DFT results

Calculations on InGaPAs (P2221) with DFT-LDA yield a volume of 23 Å³/atom. With HSE06 hybrid DFT, we obtain for NaCl-type HfC (uniaxial [110] strain of +0.5%) a density of states within about 0.2 eV of the Fermi level of 0.097 states/eV per atom, an energy relative to the unstrained cell of 0.429 meV/atom and a uniaxial stress, positive in tension of 2.254 GPa. When Mg2GeO4 (spinel, Fd-3m) is measured, the optical gap is 5.1 eV (film, spectroscopic ellipsometry). With r2SCAN meta-GGA, we obtain for orthorhombic Mg<sub>2</sub>GeO<sub>4</sub> (Imma, orthorhombic) (at p = 16 GPa) a computed band gap of 4.2 eV. With r2SCAN meta-GGA, we obtain for trigonal CaZn<sub>2</sub>P<sub>2</sub> (P-3m1, trigonal) (uniaxial [11-20] strain of +4.5%) a computed smallest direct gap of 1.081 eV. Calculations on CaAg3Ga (I4mm) with r2SCAN meta-GGA yield a density of states within about 0.2 eV of the Fermi level of 0.394 states/eV per atom. Calculations on tetragonal Nb<sub>2</sub>Ti<sub>2</sub>GeSi (P4mm, tetragonal) with HSE06 hybrid DFT yield a computed band gap of 0.0 eV. With HSE06 hybrid DFT, we obtain for tetragonal KScO<sub>2</sub> (P4/nmm, tetragonal) a computed band gap of 5.1 eV. When Zn0.6Mg0.4O (alloy, wurtzite, P63mc) is measured, the optical gap is 4.35 eV (film, 298 K, direct-gap plot, excitonic edge, barrier layer, optical transmittance). With r2SCAN+D3(BJ)-ATM, we obtain for orthorhombic Mg<sub>2</sub>Zn<sub>3</sub>O<sub>5</sub> (Imm2, orthorhombic) a computed band gap of 1.9 eV. With HSE06 hybrid DFT, we obtain for tetragonal Ta<sub>2</sub>CuAl (I4/mmm, tetragonal) a density of states within about 0.2 eV of the Fermi level of 0.345 states/eV per atom and a mean Fermi velocity of 6.783 10⁵ m/s. With PET-OMat-S+D3(BJ) (machine-learned potential), we obtain for BeCd2STe2 (P63mc) an elastic constant C44 of 9.94 GPa, a Poisson's ratio (Hill average) of 0.360, a longitudinal speed of sound in a polycrystal of 3.623 km/s, a transverse speed of sound in a polycrystal of 1.696 km/s and an elastic Debye temperature of 189.7 K. Calculations on tetragonal NaCdPO<sub>4</sub> (I-4, tetragonal) (ε<sub>biax</sub> = +3% in the (100) plane) with r2SCAN meta-GGA (remark: without LO-TO splitting) yield a highest zone-center phonon frequency of 1012 cm-1. With r2SCAN meta-GGA, we obtain for orthorhombic Ba<sub>2</sub>Au<sub>3</sub>Ga (Pmm2, orthorhombic) a volume of 28 Å³/atom.